Simulation summary

tetragonal BiOCl(001)/hexagonal WS2(0001) heterostructure by r2SCAN+rVV10 with HSE06 band edges -> Ev(BiOCl) - Ev(WS2) -2.81 eV
interface between Au(111) and Ga-terminated 211 MAX-type Ti2GaC(0001) by r2SCAN+rVV10 (remark: this method failed its lab check) -> separation work 2.68 J m-2, W_adh (upper limit 2 × metal surface energy) 2.45 J m-2, contact angle 0 °
Nb0.7Ta0.3O2.14N0.24/4H-SiC by r2SCAN with hybrid band edges (remark: a learned potential made the glass; this method failed a lab check: barrier for electrons) -> electron barrier height -0.245 eV
crystalline AlTc deposited on Al2O3, with 7 O/nm² at the interface by r2SCAN with HSE06 band edges (remark: a learned potential made the glass; doubtful) -> p-type SBH 3.971 eV
Pd2Ga on 3C-SiC(001) by r2SCAN with HSE06 band edges (remark: this method failed its lab check) -> n-type SBH 0.79 eV, p-type SBH 1.43 eV
Bi(0001) on Mg2SiO4(100) (olivine structure) by r2SCAN+rVV10 (remark: this method failed a lab check: a work of adhesion's change between two substrates) -> separation work 0.39 J m-2, W_adh (upper limit 2 × metal surface energy) 0.39 J m-2, contact angle 75 °
Ca2N on Ge(001) by r2SCAN meta-GGA -> interfacial energy σ -0.01 J m-2
Zr3Ni on amorphous SiO2 by r2SCAN with HSE06 band edges (remark: a learned potential made the glass; doubtful) -> p-type SBH 5.752 eV
monolayer MoSi2N4 on NiTe2 by r2SCAN+rVV10 -> work of separation without relaxation 0.286 J m-2, interlayer distance 3.559 Å, contact work function 4.669 eV, vacuum level shift on adding the 2D layer -0.219 eV
trigonal Hf2N2S(01-11)/monoclinic ZrS3(001) heterostructure by r2SCAN+rVV10 with HSE06 band edges -> Ev(Hf2N2S) - Ev(ZrS3) 1.46 eV, Ec(Hf2N2S) - Ec(ZrS3) 1.24 eV
Cl as an interstitial at the interface of CoSi2(001) on Si0.5Ge0.5(001), 1.62×10¹⁴ per cm² by r2SCAN meta-GGA (remark: a lone dopant may differ; an idealized interface; this method failed its lab check) -> Schottky barrier height for electrons, φBn 0.35 eV, p-type Schottky barrier height 0.25 eV
orthorhombic Ca3Ti2O7(100) covered by tetragonal Ag2ZnSnS4(001) by r2SCAN+rVV10 -> ideal work of separation (W_sep) 0.84 J m-2, shortest distance across the interface 2.15 Å, interface dipole potential 1.37 eV
tetragonal SnO(001) covered by cubic CoSi2(111) by r2SCAN+rVV10 -> shortest distance across the interface 2.51 Å, interface dipole potential 1.35 eV
Pm-3m LaPd3(111) on P-3c1 Mg4Ta2O9(0001) by r2SCAN+rVV10 -> shortest distance across the interface 2.50 Å, interface dipole potential 1.65 eV
Fd-3m LiZn(100) on F-43m InSb(100) by r2SCAN+rVV10 -> shortest distance across the interface 2.63 Å, interface dipole potential -0.91 eV
cubic PbS(100) covered by orthorhombic MoO3(100) by r2SCAN+rVV10 -> ideal work of separation (W_sep) 0.46 J m-2, shortest distance across the interface 2.62 Å, interface dipole potential 2.41 eV